Simulation summary

## Cr2Te2BrI [Pmm2], no spin
MS0 results
remark: doubtful: it includes the strain energy of another functional's geometry
energy relative to the ferromagnetic start: 2064 meV per Cr atom

## rhombohedral Al2As3In3N2 [R3m], under biaxial strain of +2.4% in the (0001) plane
r2SCAN results
volume: 21.4 Å³ per atom